formula  symmetry  system  functional  remark  result
cobalt monoaluminide  Pm3̄m  unsupported nanowire of diameter 0.45 nm with its axis along [100], made, 4 atoms per repeat, as Al2Co2  RPBE on rescaled PBEsol geometries  this method missed its lab check on elements' work functions  WF 3.85 eV
layer of N adatoms on the (111) surface of Mo  -  1.2 nm² cell  rev-vdW-DF2  -  Φ at 0.8 adsorbates per nm² 4.27 eV; average Bader charge per adsorbate at a coverage of 0.8 nm⁻² -1.29 e; Φ at 5.8 adsorbates per nm² 4.28 eV; average Bader charge per adsorbate at a coverage of 5.8 nm⁻² -1.31 e